Computed values

Compound	Symmetry	Case	Method	Remark	Result
AuI	Cmme	Cl(I) center, 1 in every 16 substituted	r2SCAN+rVV10	-	computed widest gap in the density of states around E_F 1.407 eV; computed HOMO-LUMO gap 1.407 eV
Mg3Sc4Hf	P4/mmm	-	r2SCAN+SOC	-	electronic DOS in a window of about ±0.2 eV centered on the Fermi energy 0.936 states/eV per atom
Fe3Ni4	Immm	-	EAM (force field)	-	atomic volume 10 Å3/atom
TiMnO4	Cccm	-	r2SCAN+rVV10	-	largest single-site spin moment (m_max) 2.604 Bohr magnetons
MgLaZnIn2	I-4m2	-	PBEsol	-	electronic DOS in a window of about ±0.2 eV centered on the Fermi energy 0.283 states/eV per atom; shear modulus (VRH average) 31.96 GPa; aggregate Young's modulus Y (VRH) 81.22 GPa; elastic constant C11 89.77 GPa; elastic constant C12 44.17 GPa; elastic constant C13 41.99 GPa
FeHf2Ir	Fm-3m	-	r2SCAN	-	cell parameter a 6.430 Å
AgBr2Cs	-	slab model of the (100) surface, about 10 Å thick, with lithium in place of the outermost silver	PBEsol+D3(BJ)	-	electron affinity (EA) 2.2 eV
BiGaLaSb	P2_1	Ge(Bi) center, 1 in every 8 substituted	PET-OMat-S (machine-learned potential)	-	energy of substitution 0.3 eV
AuBa2Cu3P8	C2	-	PBEsol+U	doubtful: it includes the strain energy of another functional's geometry	mixing enthalpy with respect to Fddd BaAu2P4 and Fddd BaCu2P4 -0.368 meV/atom
IrPtW2	P4/mmm	V(Pt)^× center, 36-site supercell	HSE06	-	electronic DOS in a window of about ±0.4 eV centered on the Fermi energy 0.465 states/eV per atom
C2NbTa2W	P3m1	(11-20) slab, 4.6 Å thick film	r2SCAN+SOC	-	electronic DOS in a window of about ±0.2 eV centered on the Fermi energy 0.708 states/eV per atom
AlCl4Cs	Pnma	S(Cl) center (site 1 of 3), 1 in every 32 substituted	MS1	doubtful: it includes the strain energy of another functional's geometry	energy of substitution 2.7 eV
Mn4Fe2GeSi	P-4m2	neutral Si-on-Mn antisite (site 3 of 3), 32-atom cell, from the pure elements	r2SCAN	doubtful: the cell may not be fully relaxed	E_f 0.1 eV
AlNaSe2	C2/c	Sb(Se) center, 1 in every 16 substituted	r2SCAN	-	cell parameter a 8.772 Å; b-axis lattice constant 9.312 Å; c 6.269 Å; mean dopant–neighbour distance over the 2 closest atoms 2.644 Å; relative change in volume per atom 2.604 %
ordered In0.875Al0.125As	Pmm2	Si(As) center (site 5 of 6), x_Si = 12.5%	r2SCAN	-	computed HOMO-LUMO gap 0.000 eV
α′-Ag3In	Pm-3m	(311) surface, 7.5 Å film	PBEsol	doubtful	electronic DOS in a window of about ±0.2 eV centered on the Fermi energy 0.372 states/eV per atom